Ru5GaAl7 in I4mm, No. 107
functional: r²SCAN
square root of the Fermi-surface average of v_F²: 6.26 10⁵ m/s
Drude plasma frequency for E ∥ a: 4.37 eV
ωp,b: 4.37 eV
plasma frequency for light polarized along c: 2.02 eV

MnIr5 in P2/m, No. 10
functional: r²SCAN
square root of the Fermi-surface average of v_F²: 4.69 10⁵ m/s
Drude plasma frequency for E ∥ a: 5.90 eV
ωp,b: 6.50 eV
plasma frequency for light polarized along c: 3.67 eV

LaNi2Ir3 in P6/mmm, No. 191
functional: r²SCAN
square root of the Fermi-surface average of v_F²: 4.18 10⁵ m/s
Drude plasma frequency for E ∥ a: 4.83 eV
ωp,b: 4.83 eV
plasma frequency for light polarized along c: 4.27 eV

Ti3Co4Cu in R-3m, No. 166
functional: r²SCAN
square root of the Fermi-surface average of v_F²: 3.36 10⁵ m/s
Drude plasma frequency for E ∥ a: 3.17 eV
ωp,b: 3.17 eV
plasma frequency for light polarized along c: 3.04 eV